compound  system  functional  remark  result
gaseous AsO2Br⁺  doublet, cation of: bromodioxoarsenic  ωB97X-D3(BJ)  -  Hirshfeld charge of the arsenic atom 0.82 e; minimum Hirshfeld charge on a single O atom -0.18 e; most positive O net atomic charge by Hirshfeld partitioning 0.03 e; Hirshfeld charge of the bromine atom 0.33 e; As Hirshfeld spin population 0.03; min. Hirshfeld spin on one O atom 0.02
gaseous AsH2(SiMe3)⁺  doublet, cation of: (trimethylsilyl)arsine  ωB97X-D3(BJ)  -  Hirshfeld charge of the arsenic atom 0.38 e; Hirshfeld partial charge of each terminal H ligand at the As center 0.06 e; Hirshfeld charge on the trimethylsilyl ligand 0.51 e; As Hirshfeld spin population 0.83; spin population (Hirshfeld) of each terminal hydrogen attached to the central arsenic 0.03; Hirshfeld spin population on the trimethylsilyl ligand 0.12
gaseous AsMe2(SMe)⁻  doublet, anion of: (methanethiolato)dimethylarsine  ωB97X-D3(BJ)  the ion is at best metastable  Hirshfeld charge of the arsenic atom -0.08 e; Hirshfeld fragment charge per coordinated methyl group -0.17 e; Hirshfeld charge on the methanethiolato ligand -0.59 e; As Hirshfeld spin population 0.60; Hirshfeld ρ_s per Me ligand 0.05; Hirshfeld spin population on the methanethiolato ligand 0.30
gaseous As(OEt)2⁻  singlet, anion of: diethoxoarsenic  ωB97X-D3(BJ)  -  Hirshfeld charge of the arsenic atom -0.23 e; Hirshfeld charge on each ethoxo ligand -0.39 e
gaseous AsCl2(SMe)⁺  doublet, cation of: dichloro(methanethiolato)arsine  ωB97X-D3(BJ)  -  Hirshfeld charge of the arsenic atom 0.46 e; Hirshfeld charge on each Cl atom 0.00 e; Hirshfeld charge on the methanethiolato ligand 0.54 e; As Hirshfeld spin population 0.00; min. Hirshfeld spin on one Cl atom 0.00; maximum Hirshfeld spin population on a single Cl atom 0.07
gaseous AsOF3  name: trifluorooxoarsenic  ωB97X-D3(BJ)  -  Hirshfeld charge of the arsenic atom 0.75 e; Hirshfeld charge of the oxygen atom -0.36 e; Hirshfeld charge on each F atom -0.13 e
gaseous As(SH)⁻  doublet, anion of: (sulfanyl)arsenic  ωB97X-D3(BJ)  -  Hirshfeld charge of the arsenic atom -0.67 e; total Hirshfeld charge of the mercapto group -0.33 e; As Hirshfeld spin population 0.88; Hirshfeld spin population on the sulfanyl ligand 0.13
gaseous AsO2(OH)⁺  doublet, cation of: hydroxodioxoarsenic  ωB97X-D3(BJ)  -  Hirshfeld charge of the arsenic atom 0.97 e; minimum q_Hirshfeld among terminal O ligands of the central As atom -0.18 e; highest Hirshfeld charge on a terminal O atom bonded to the central As 0.06 e; OH group charge (Hirshfeld) 0.14 e; As Hirshfeld spin population 0.04; minimum Hirshfeld N_α − N_β for one terminal O on the central As 0.02
gaseous AsCl2(OEt)⁻  doublet, anion of: dichloro(ethoxy)arsine  ωB97X-D3(BJ)  -  Hirshfeld charge of the arsenic atom 0.18 e; Hirshfeld charge on each Cl atom -0.46 e; Hirshfeld charge of the OEt ligand -0.26 e; As Hirshfeld spin population 0.78; Hirshfeld atomic spin population of each Cl 0.07; spin population on the ethoxido ligand from Hirshfeld analysis 0.08
gaseous As(O)H2  name: dihydridooxoarsenic  ωB97X-D3(BJ)  -  Hirshfeld charge of the arsenic atom 0.30 e; Hirshfeld charge of the oxygen atom -0.31 e; Hirshfeld charge on each H atom 0.01 e; As Hirshfeld spin population 0.34; O Hirshfeld spin population 0.55; Hirshfeld atomic spin population of each H 0.06
gaseous AsOBr3⁻  doublet, anion of: tribromooxoarsenic  ωB97X-D3(BJ)  -  Hirshfeld charge of the arsenic atom 0.33 e; Hirshfeld charge of the oxygen atom -0.45 e; Hirshfeld charge on each Br atom -0.30 e; As Hirshfeld spin population 0.21; O Hirshfeld spin population 0.03; Hirshfeld atomic spin population of each Br 0.26
gaseous AsO(OH)⁺  doublet, cation of: hydroxooxoarsenic  ωB97X-D3(BJ)  -  Hirshfeld charge of the arsenic atom 0.91 e; Hirshfeld charge of the lone O atom attached to the central As atom -0.01 e; OH group charge (Hirshfeld) 0.10 e; As Hirshfeld spin population 0.04; Hirshfeld ρ_s of the terminal O at the central As 0.90; Hirshfeld spin on the coordinated OH group 0.07
gaseous As(OMe)3⁺  doublet, cation of: trimethoxyarsine  ωB97X-D3(BJ)  -  Hirshfeld charge of the arsenic atom 0.72 e; net charge of each methoxo ligand from Hirshfeld analysis 0.09 e; As Hirshfeld spin population 0.43; Hirshfeld spin population ρ_s of each OCH₃ ligand 0.19
gaseous As(OEt)3⁺  doublet, cation of: triethoxyarsine  ωB97X-D3(BJ)  -  Hirshfeld charge of the arsenic atom 0.68 e; Hirshfeld charge on each ethoxo ligand 0.11 e; As Hirshfeld spin population 0.43; Hirshfeld spin population on each ethoxo ligand 0.19
gaseous AsH2I  name: iodoarsine  ωB97X-D3(BJ)  -  Hirshfeld charge of the arsenic atom 0.13 e; Hirshfeld charge on each H atom -0.01 e; Hirshfeld charge of the iodine atom -0.11 e
gaseous AsOCl3⁻  doublet, anion of: trichlorooxoarsenic  ωB97X-D3(BJ)  -  Hirshfeld charge of the arsenic atom 0.35 e; Hirshfeld charge of the oxygen atom -0.46 e; minimum Hirshfeld charge on a single Cl atom -0.33 e; most positive Cl net atomic charge by Hirshfeld partitioning -0.25 e; As Hirshfeld spin population 0.28; O Hirshfeld spin population 0.07
gaseous AsOCl2⁺  singlet, cation of: dichlorooxoarsenic  ωB97X-D3(BJ)  -  Hirshfeld charge of the arsenic atom 0.77 e; Hirshfeld charge of the oxygen atom -0.19 e; Hirshfeld charge on each Cl atom 0.21 e
gaseous AsBr⁻  doublet, anion of: arsenic monobromide  ωB97X-D3(BJ)  -  Hirshfeld charge of the arsenic atom -0.61 e; Hirshfeld charge of the bromine atom -0.39 e; As Hirshfeld spin population 0.92; Br Hirshfeld spin population 0.08
gaseous AsH(OMe)⁺  singlet, cation of: hydrido(methoxo)arsenic  ωB97X-D3(BJ)  -  Hirshfeld charge of the arsenic atom 0.79 e; Hirshfeld charge of the lone H atom attached to the central As atom 0.04 e; Hirshfeld charge of the OMe group 0.17 e
gaseous AsOF⁻  doublet, anion of: fluorooxoarsenic  ωB97X-D3(BJ)  -  Hirshfeld charge of the arsenic atom -0.11 e; Hirshfeld charge of the oxygen atom -0.54 e; Hirshfeld charge of the fluorine atom -0.35 e; As Hirshfeld spin population 0.71; O Hirshfeld spin population 0.24; F Hirshfeld spin population 0.04
gaseous AsN⁺  doublet, cation of: arsenic mononitride  ωB97X-D3(BJ)  -  Hirshfeld charge of the arsenic atom 0.99 e; Hirshfeld charge of the nitrogen atom 0.01 e; As Hirshfeld spin population 0.21; N Hirshfeld spin population 0.79
gaseous AsH2Cl⁺  doublet, cation of: chloroarsine  ωB97X-D3(BJ)  -  Hirshfeld charge of the arsenic atom 0.62 e; Hirshfeld charge on each H atom 0.11 e; Hirshfeld charge of the chlorine atom 0.16 e; As Hirshfeld spin population 0.68; Hirshfeld atomic spin population of each H 0.06; Cl Hirshfeld spin population 0.20
gaseous AsOF⁺  doublet, cation of: fluorooxoarsenic  ωB97X-D3(BJ)  -  Hirshfeld charge of the arsenic atom 1.01 e; Hirshfeld charge of the oxygen atom 0.04 e; Hirshfeld charge of the fluorine atom -0.05 e; As Hirshfeld spin population 0.03; O Hirshfeld spin population 0.93; F Hirshfeld spin population 0.04
gaseous As(OH)2⁺  singlet, cation of: dihydroxoarsenic  ωB97X-D3(BJ)  -  Hirshfeld charge of the arsenic atom 0.87 e; algebraically smallest sum of Hirshfeld atomic charges over one hydroxo ligand 0.05 e; maximum Hirshfeld group charge q(OH) of an individual hydroxo ligand 0.08 e